Calculated properties

TaVWMo3 (P21/m)
functional: r2SCAN
mean Bader charge (Ta): 0.27 e
mean Bader charge (V): 0.64 e
mean Bader charge (W): -0.30 e
mean Bader charge (Mo): -0.20 e

Li2Cu3(SeO3)2(SeO4)2 (C2/c, No. 15)
functional: r2SCAN+U
mean Bader charge (Li): 0.91 e
mean Bader charge (Cu): 1.29 e
mean Bader charge (Se): 2.53 e
mean Bader charge (O): -1.13 e

CaHfRuO6 (P-31c, No. 163)
functional: r2SCAN
mean Bader charge (Ca): 1.66 e
mean Bader charge (Hf): 2.69 e
mean Bader charge (Ru): 2.26 e
mean Bader charge (O): -1.10 e

CrCo2Zn (P4/mmm, No. 123)
functional: r2SCAN
mean Bader charge (Cr): 0.63 e
mean Bader charge (Co): -0.37 e
mean Bader charge (Zn): 0.10 e

K2TlVSe4 (I-42m, No. 121)
functional: r2SCAN+rVV10
mean Bader charge (K): 0.81 e
mean Bader charge (Tl): 0.52 e
mean Bader charge (V): 1.44 e
mean Bader charge (Se): -0.90 e

Ba7Ga4Ge9 (Fmm2, No. 42)
functional: r2SCAN
mean Bader charge (Ba): 1.22 e
mean Bader charge (Ga): -0.16 e
mean Bader charge (Ge): -0.88 e

Y4PdO7 (P-1, No. 2)
functional: r2SCAN
mean Bader charge (Y): 2.21 e
mean Bader charge (Pd): 0.74 e
mean Bader charge (O): -1.37 e

Ti6NbIr5 (Immm, No. 71)
functional: r2SCAN
mean Bader charge (Ti): 1.45 e
mean Bader charge (Nb): -0.12 e
mean Bader charge (Ir): -1.72 e

TiCr2Mn3 (P4/mmm)
functional: r2SCAN
mean Bader charge (Ti): 1.02 e
mean Bader charge (Cr): 0.15 e
mean Bader charge (Mn): -0.44 e

Hf4MnN2 (Cmcm, No. 63)
functional: r2SCAN
mean Bader charge (Hf): 1.43 e
mean Bader charge (Mn): -1.80 e
mean Bader charge (N): -1.96 e

Li3Pa2PuSe6 (C2/m, No. 12)
functional: r2SCAN
mean Bader charge (Li): 0.91 e
mean Bader charge (Pa): 1.90 e
mean Bader charge (Pu): 1.51 e
mean Bader charge (Se): -1.34 e

C4H14GaN (Pnma, No. 62)
functional: r2SCAN+rVV10
mean Bader charge (N): -1.15 e
mean Bader charge (H): -0.02 e
mean Bader charge (Ga): 1.19 e
mean Bader charge (C): 0.06 e

Sr3Zn2Ga (P4/mmm, No. 123)
functional: r2SCAN
mean Bader charge (Sr): 1.25 e
mean Bader charge (Zn): -1.19 e
mean Bader charge (Ga): -1.37 e

Ba4ZrO6 (R-3c)
functional: r2SCAN
mean Bader charge (Ba): 1.52 e
mean Bader charge (Zr): 2.54 e
mean Bader charge (O): -1.43 e

CeYS2F2 (P4mm)
functional: r2SCAN
mean Bader charge (Ce): 2.04 e
mean Bader charge (Y): 2.19 e
mean Bader charge (S): -1.28 e
mean Bader charge (F): -0.84 e

CaIrSi2 (Cmcm)
functional: r2SCAN
mean Bader charge (Ca): 1.41 e
mean Bader charge (Ir): -2.25 e
mean Bader charge (Si): 0.42 e

Sc3ZrBi4 (Cmmm)
functional: r2SCAN+rVV10
mean Bader charge (Sc): 1.53 e
mean Bader charge (Zr): 1.50 e
mean Bader charge (Bi): -1.52 e

SrCuBi2 (I4/mmm)
functional: r2SCAN+rVV10
mean Bader charge (Sr): 1.36 e
mean Bader charge (Cu): -0.15 e
mean Bader charge (Bi): -0.60 e

CaMg4Ir (Pmma, No. 51)
functional: r2SCAN
mean Bader charge (Ca): 1.29 e
mean Bader charge (Mg): 0.88 e
mean Bader charge (Ir): -4.82 e

Ba4GeSi (R-3m, No. 166)
functional: r2SCAN
mean Bader charge (Ba): 1.13 e
mean Bader charge (Ge): -2.25 e
mean Bader charge (Si): -2.27 e

Nb3Sb(PO4)6 (R3, No. 146)
functional: r2SCAN
mean Bader charge (Nb): 3.02 e
mean Bader charge (Sb): 2.27 e
mean Bader charge (P): 3.90 e
mean Bader charge (O): -1.45 e

C6H18N2O10Te2V2 (P21/c)
functional: r2SCAN+U+rVV10
mean Bader charge (N): -1.09 e
mean Bader charge (H): 0.13 e
mean Bader charge (V): 2.26 e
mean Bader charge (C): 0.25 e
mean Bader charge (O): -1.11 e
mean Bader charge (Te): 2.44 e

CaCu2AlS4 (I-42m)
functional: r2SCAN
mean Bader charge (Ca): 1.56 e
mean Bader charge (Cu): 0.61 e
mean Bader charge (Al): 2.35 e
mean Bader charge (S): -1.28 e

C10H6N12O8 (P21/c)
functional: r2SCAN+rVV10
mean Bader charge (C): 0.89 e
mean Bader charge (H): 0.15 e
mean Bader charge (O): -0.51 e
mean Bader charge (N): -0.48 e

SrCu9Al4 (I4/mcm, No. 140)
functional: r2SCAN
mean Bader charge (Sr): 1.39 e
mean Bader charge (Cu): -0.77 e
mean Bader charge (Al): 1.39 e

K2USb2S6 (C2/m, No. 12)
functional: r2SCAN+rVV10
mean Bader charge (K): 0.82 e
mean Bader charge (U): 2.10 e
mean Bader charge (Sb): 1.30 e
mean Bader charge (S): -1.06 e

La6CoIn2N (P-1, No. 2)
functional: r2SCAN
mean Bader charge (La): 1.18 e
mean Bader charge (Co): -1.56 e
mean Bader charge (In): -1.87 e
mean Bader charge (N): -1.80 e

MgTiCu2 (P4/mmm, No. 123)
functional: r2SCAN
mean Bader charge (Mg): 1.55 e
mean Bader charge (Ti): 1.29 e
mean Bader charge (Cu): -1.42 e

C16H6S6 (P21/c)
functional: r2SCAN+rVV10
mean Bader charge (C): -0.14 e
mean Bader charge (H): 0.09 e
mean Bader charge (S): 0.29 e

CsCuTcBr6 (P312, No. 149)
functional: r2SCAN+rVV10
mean Bader charge (Cs): 0.87 e
mean Bader charge (Cu): 0.67 e
mean Bader charge (Tc): 1.39 e
mean Bader charge (Br): -0.49 e

Y3Mg2RuIr2Zn (Amm2, No. 38)
functional: r2SCAN
mean Bader charge (Y): 1.63 e
mean Bader charge (Mg): 1.46 e
mean Bader charge (Ru): -2.60 e
mean Bader charge (Ir): -2.51 e
mean Bader charge (Zn): -0.19 e

Ca6Mg5Sn (Cmmm, No. 65)
functional: r2SCAN
mean Bader charge (Ca): 1.23 e
mean Bader charge (Mg): -1.01 e
mean Bader charge (Sn): -2.30 e